Calculated properties

compound & symmetry & case & functional & remark & equilibrium activation energy of diffusion by V vacancies, from its most stable site (V-rich) [eV] & equilibrium activation energy of diffusion by V vacancies, from its most stable site (N-rich) [eV] \\
\hline
divanadium nitride & P-31m & solute Bi atoms, rich limits from the elemental reference phases or the onset of spontaneous vacancy formation, neglecting secondary compound phases & optB86b-vdW on r2SCAN geometries & the same calculation in r2SCAN missed its lab check; this route is in doubt & 3.47 & 1.82 \\
vanadium mononitride & P-6m2 & solute Os atoms, rich limits from the elemental reference phases or the onset of spontaneous vacancy formation, neglecting secondary compound phases & r2SCAN & this method missed its lab check & 6.95 & 4.24 \\